Computed values

Al-substituting Cu at the [001] symmetric tilt Σ5 (310) grain boundary in CsCl-type RhAl, 1 solute atom per 0.84 nm²
functional: RPBE
remark: not checked against measurements
solute segregation energy to the energetically preferred site from a substitutional site in bulk RhAl (negative if bound): -0.19 eV